Calculated properties

[rev-vdW-DF2] ordered AlSe₀.₅S₀.₅ (space group #160) (remark: without LO-TO splitting): ω_max(Γ) = 466 1/cm